Simulation summary

Au2CuPbTe4 in No. 42 was studied in HSE06, where its calculated band gap equals 0.00 eV.

MgSc2Ir(110) in No. 123 (17.6 Å slab) was studied in HSE06, where its calculated band gap equals 0.00 eV.

Within PBEsol, NiPtAl in No. 62 is found to have a calculated band gap of 0.00 eV.

Mo6C2AsP in No. 38 was studied in LDA, where its calculated band gap equals 0.00 eV.